First-principles data

Compound; Symmetry; Method; Result
rhombohedral ThOBr; R-3m; r2SCAN+rVV10 shifted to the HSE06 gap; "ordinary refractive index at 589 nm 3.19; refractive index for 589 nm light polarised parallel to the c-axis 1.72"
tetragonal BiAg4Sr2Sb3; P-4m2; HSE06; calculated fundamental gap including spin–orbit effects 0.00 eV
rhombohedral Hf3O; R-3c; r2SCAN; bulk modulus B0 158 GPa
Ag3AuZn4; I4/mmm; r2SCAN; bulk modulus B0 112 GPa
V2FeNi5; Pbam; r2SCAN; "V 3d partial density of states at the Fermi level per eV per V atom 1.14; Fe 3d partial density of states at the Fermi level per eV per Fe atom 0.43; Ni 3d partial density of states at the Fermi level per eV per Ni atom 0.45"
Ac2H4Se; R-3m; r2SCAN; "energy above the convex hull 0.0 meV per atom; cohesive energy of the solid 3.86 eV per atom; ρ 7.31 g/cm^3; SOC-corrected formation energy -1.155 eV per atom"
SrP4; P21/c; r2SCAN+rVV10; "electric field gradient (EFG) Vzz at strontium nuclei 8.18 ×10²¹ V/m²; asymmetry parameter η of the Sr EFG tensor 0.64; Sr quadrupolar coupling magnitude 60.3 MHz; max. NQR freq. (Sr) 9.71 MHz"
C20H22N4O6; P-1; r2SCAN+rVV10; "first-neighbor distance r(H–O) 1.01 Å; first-neighbor distance r(C–H) 1.08 Å; first-neighbor distance r(O–N) 1.23 Å; first-neighbor distance r(C–O) 1.33 Å; first-neighbor distance r(C–N) 1.34 Å"
MoPd12Sn3; P4/mmm; r2SCAN; net magnetic moment μ 0.1 μB per atom
monoclinic PuPbLiO5; C2/c; HSE06; calculated min. direct gap 2.82 eV
monoclinic IrCoNb2Ge2; Pm; r2SCAN shifted to the HSE06 gap; "long-wavelength refractive index 4.24; high-frequency dielectric constant 18.0; n at 589 nm 5.46; double refraction at long wavelengths 0.033; double refraction for 589 nm light 0.079; direct absorption edge (α = 1 μm⁻¹) 1.93 eV"
tetragonal TaTiSr2O6; P4/mmm; r2SCAN+U; bulk modulus B 175 GPa
BaAu2; I41/amd; r2SCAN; mean interband ε″ (800–2500 nm) 16
trigonal Ni2CsSe3; P-3m1; r2SCAN+rVV10 shifted to the HSE06 gap; "calculated E_onset − Eg 0.22 eV; direct absorption edge (α = 10 μm⁻¹) 1.28 eV; direct-transition absorption coefficient α(589 nm) 35 per μm; ideal PCE at 0.5 μm absorber thickness (direct transitions only) 25.2 %"
tetragonal Ga4CuIr3Sr2; P-4m2; r2SCAN; density of states at the Fermi energy 0.44 per eV per atom
hexagonal AuRhZr; P63/mmc; r2SCAN; "interband part of Im ε(ω) at a photon energy of 0.5 eV 111; interband part of Im ε(ω) at a photon energy of 0.75 eV 40; interband part of Im ε(ω) at a photon energy of 1 eV 20; interband part of Im ε(ω) at a photon energy of 1.25 eV 15; interband part of Im ε(ω) at a photon energy of 1.5 eV 15; interband part of Im ε(ω) at a photon energy of 2 eV 22"